DFT results

PW91 gives Ba2ZrTiO6 (No. 123) (P = 4 GPa) (remark: doubtful) a me* of 0.69 m_e.
PBE predicts that Zn6CN2Te (No. 31) (biaxially strained by +1.2% in the (100) plane) has a me* of 0.13 m_e.
TPSS gives a two-dimensional structure of As4Se4BrClI2 (uniaxial ε = +0.75% along the shortest lattice translation) (remark: doubtful: the k-points may have missed a band edge, or a crossing of bands) a me* of 0.42 m_e.
PBEsol gives YInN2 (P3m1) (remark: doubtful) a me* of 0.18 m_e.
PBEsol predicts that WGe2SiO8 (No. 5) (remark: doubtful) has a me* of 3.63 m_e.
r²SCAN+rVV10 gives Ge4SSe2Te (No. 6) (biaxially strained by -1% in the (001) plane) a me* of 0.27 m_e.
MS2 gives a sheet of InGaSSe a me* of 0.22 m_e.
r2SCAN gives TiGeSi2O8 (No. 71) (biaxially strained by -2% in the (100) plane) a me* of 1.15 m_e.
r2SCAN predicts that C40 CrSi2 ([0001] axis strained uniaxially by -1.2%) has a me* of 0.89 m_e. When unstrained CrSi2 (C40, P6222) is measured, the electron mass is 12 m_e (density-of-states).
PBE predicts that Pb2HfZrO6 (No. 123) (remark: doubtful) has a me* of 0.28 m_e.
PBE+D3(BJ) gives MgSiN2 (No. 160) a me* of 0.28 m_e.
revTPSS gives Ba2BiNbO6 (Pmm2) (remark: doubtful) a me* of 1.53 m_e.
PBE predicts that LuScF6 (No. 164) (remark: doubtful) has a me* of 7.37 m_e.
GFN1-xTB (tight binding) gives W3MoSe8 (No. 25) (P = 1.5 GPa) a me* of 0.61 m_e.
r2SCAN gives spinel CdCr2S4 (Fd-3m) a me* of 0.30 m_e.
PBE predicts that cubic GaN (+2.25% axial strain along [001] at fixed cross-section) has a me* of 0.13 m_e. Experiment gives unstrained GaN (zincblende, F-43m) an electron mass of 0.15 m_e (band edge).